Calculated properties

Compound, Symmetry, System, Method, Result
SrMn2P2 (strontium manganese phosphide), P-3m1, "(11-20) surface, d_slab = 7.5 Å", DFT-PBEsol, N(E) within ~0.2 eV of EF 0.678 states/eV per atom; spin polarisation near the Fermi level 3.02 %; maximum local spin moment 2.582 μ_B
HfSSe, P3m1, "sheet, 4 layers", PBE0@PBE, ionization potential (IP) 6.49 eV